DFT results

formula & space group & system & theory & remark & result \\
\hline
Zn4S3Te & R3m & -4.5% uniaxial strain along [0001] & DFT-PBEsol & - & strain energy E_s 14.80 meV/atom; axial stress under uniaxial loading (tensile positive) -4.849 GPa \\
orthorhombic TaLaO4 & - & - & r²SCAN+rVV10 & doubtful: it includes the strain energy of another functional's geometry & formation energy per atom -3.56 eV atom⁻¹ \\
CsK2AsO4 & I-42m & - & DFT-HSE06 & - & calculated direct band gap 5.310 eV \\
Cs6OS2 & P-3m1 & - & MACE-MPA-0 (machine-learned potential) & - & atomic volume 37.1 Å3/atom \\
Ni2FeTe4 & C2/m & at 5 GPa & PBEsol+DMFT & - & largest persistent d-electron local moment in the paramagnet 0.492 Bohr magnetons; max. instantaneous d moment 1.720 Bohr magnetons; quasiparticle mass enhancement 1.389 \\
BeCdZnMgSe4 & I-4 & - & DFT-PBEsol & - & θ_D^el 264.5 K \\
Rh6TiHf & P4/mmm & - & HISS+SOC & - & calculated band-gap energy 0.00 eV \\
WVNb & P4/nmm & - & MACE-MPA-0 (machine-learned potential) & without LO-TO splitting & top zone-centre optical mode 270 cm^-1 \\
ZnCuV4 & P4/mmm & - & DFT (LDA) & doubtful: it includes the strain energy of another functional's geometry & formation energy per atom 0.03 eV atom⁻¹ \\
Zn2NaKAs2 & P-3m1 & on the lattice of KNaZn2P2 & DFT-PBEsol & - & calculated direct band gap 0.670 eV \\
Ni2B & I4/mcm & at 3 GPa & DFT-r2SCAN & - & frequency of the lowest Γ-point optical mode (negative values denote imaginary frequencies) 164.8 cm^-1 \\
In3Co2Ni & P4/mmm & - & PET-OMat-S (machine-learned potential) & - & formation energy per atom 0.06 eV atom⁻¹ \\
Al4Ag & R-3m & - & DFT-PBEsol & without LO-TO splitting & top zone-centre optical mode 332 cm^-1 \\
Mg3CuGa2Al3 & P-62m & - & rev-vdW-DF2 & - & DOS near E_F (about ±0.2 eV) 0.306 states/eV per atom \\
β-AlLi & Fd-3m & +2.25% biaxial strain in the (110) plane, other dimensions held & PET-MAD-S 1.6 (machine-learned potential) & - & strain energy E_s 5.722 meV/atom; mean in-plane stress σ_∥ (positive = tensile) 2.478 GPa \\
GaIn3P2As2 & Amm2 & - & DFT-PBEsol & - & atomic volume 25.4 Å3/atom \\
ZnAg2GeTe4 & I-42m & - & MACE-MPA-0 (machine-learned potential) & - & stiffness matrix element C44 14.46 GPa; Poisson's ratio ν_H in the Hill approximation 0.366; polycrystalline longitudinal elastic wave velocity v_l 2.986 km/s; polycrystalline transverse sound velocity 1.373 km/s; θ_D^el 145.4 K \\
AuAgCs2Te2 & P-6m2 & - & r²SCAN50 & - & calculated direct band gap 2.655 eV \\
Mo2VTa3 & P4/mmm & - & MACE-MPA-0 (machine-learned potential) & without LO-TO splitting & top zone-centre optical mode 221 cm^-1 \\
InNaCs2Br2Cl4 & I4/mmm & - & DFT-r2SCAN & doubtful & reciprocal of the direction-averaged inverse hole effective mass 1.466 m_0 \\
Zn2CdSe3 & Imm2 & - & DFT-r2SCAN & - & unit cell dimension a 4.094 Å; lattice constant b 12.34 Å; lattice parameter c 5.844 Å; crystallographic density D_x 5.402 g/cm3; average nearest-neighbor distance 2.483 Å; shortest Se nearest-neighbour distance 2.452 Å \\
Zn3Be3S5Se & P3m1 & - & DFT-PBEsol & - & calculated band-gap energy 1.91 eV \\
BiMgO3 & R-3 & -2% biaxial strain in the (10-10) plane & MACE-MPA-0 (machine-learned potential) & - & atomic volume 13.6 Å3/atom \\
MgCdHg2Te4 & Pm & - & DFT-PBEsol & - & θ_D^el 146.2 K \\
GaPdLaSi & R3m & - & optB88-vdW & - & DOS near E_F (about ±0.2 eV) 0.449 states/eV per atom; average Fermi velocity 5.288 10⁵ m/s \\
Cu5Ag3 & Cmmm & - & SCAN & doubtful: it includes the strain energy of another functional's geometry & formation energy per atom 0.11 eV atom⁻¹ \\
Rh3W & P6_3/mmc & - & DFT-HSE06 & - & frequency of the lowest Γ-point optical mode (negative values denote imaginary frequencies) 101.9 cm^-1 \\
Cd8S6SeTe & R3m & -1% uniaxial strain along [0001] & PET-OMAD-S (machine-learned potential) & - & frequency of the lowest Γ-point optical mode (negative values denote imaginary frequencies) 17.19 cm^-1 \\
FeMgO4 & Pnc2 & on the lattice of MgRuO4 & DFT-HSE06 & doubtful: it relaxed to a cell whose proportions differ from the given one's by over 8% & magnetic moment 0.33 μ_B/atom \\
Al2Ga2In3As7 & R3m & on the lattice of In3Ga2Al2Sb7 & DFT-r2SCAN & - & frequency of the lowest Γ-point optical mode (negative values denote imaginary frequencies) 29.26 cm^-1 \\
Mg2HgO3 & P42/mmc & - & r²SCANh & - & atomic volume 16.8 Å3/atom \\
YPd4Ag & F-43m & - & DFT-r2SCAN & - & electron-phonon coupling strength λ 0.470; electron MFP at 300 K 4.505 nm \\